Simulation summary

Within LDA, the tungsten molybdenum nitride W3Mo5N8 [Pmm2] (Pmm2 order with 31% unlike pairs) is found to have a formation energy of -0.8 eV/atom.

Zr2PbSi [Pmn21] was studied in GGA-PBEsol, where its calculated band gap equals 0.0 eV.

Within PW91, the zirconium titanium silicide ZrTiSi2 [Pmmm] (remark: doubtful: it includes the strain energy of another functional's geometry) is found to have a formation energy of -0.5 eV/atom.

Within MACE-MPA-0+D3(BJ) (machine-learned potential), zinc-blende ZnS [F-43m] is found to have an energy relative to the P63mc (form 1) structure of -0.74 meV/atom.

Within GGA-PBEsol, In2AlGaO6 [R3] (-2% biaxial strain in the (0001) plane) is found to have a strain normal to the (0001) plane of 1.680 %.

Within PW91, the hafnium nickel silicide HfNi2Si2 [I4/mmm] is found to have a density of states within about 0.2 eV of the Fermi level of 0.523 states/eV per atom.

the gallium aluminum arsenide GaAlAs2 [P3m1] was studied in GFN1-xTB (tight binding), where its elastic constant C44 equals 24.15 GPa, its Poisson's ratio (Hill average) equals 0.292, its Vickers hardness (empirical estimate) equals 4.460 GPa, its longitudinal speed of sound in a polycrystal equals 4.733 km/s, its transverse speed of sound in a polycrystal equals 2.566 km/s and its elastic Debye temperature equals 300.5 K.

HfZrO4 [P21] (-2.4% biaxial strain in the (001) plane) was studied in GGA-PBEsol, where its lattice constant a equals 4.980 Å, its lattice constant b equals 5.062 Å, its lattice constant c equals 5.391 Å, its density equals 8.252 g/cm³, its mean distance to the nearest neighbour equals 2.040 Å and its shortest distance from O to its first shell of neighbours equals 1.996 Å.

Within GGA-PBEsol, delta-Ni2Al3 is found to have a volume of 13 Å³/atom.

Measurements on Rh (Fm-3m) find a bulk modulus of 270.4 GPa (300 K). Rh [Fm-3m] was studied in WC, where its bulk modulus equals 289 GPa.

B2 NbRu [Pm-3m] was studied in GGA-PBEsol (remark: doubtful: the cell is unstable against strain in DFT), where its elastic constant C11 equals 154.6 GPa, its elastic constant C12 equals 303.9 GPa and its elastic constant C44 equals 75.69 GPa.

Within GGA-PBE, intermetallic Hf3Pt [P6_3/mmc] is found to have a volume of 20 Å³/atom.

Within r²SCAN, Hf2WSiC4 [P3m1] (at 6 GPa) is found to have a change in volume of -2.977 %.

the sodium germanide NaGe [I4_1/acd] was studied in SevenNet-l3i5 (machine-learned potential), where its volume equals 31 Å³/atom.

Within GGA-PBEsol, the zirconium nickel germanide ZrNiGe2 [Pmn2_1] (+2% biaxial strain in the (010) plane) is found to have a longest distance from Zr to its first shell of neighbours of 3.095 Å and a strain normal to the (010) plane of -2.082 %.

Sn3SiC4 [P-43m] (+1.6% biaxial strain in the (001) plane) was studied in PBE+D3, where its volume equals 15 Å³/atom.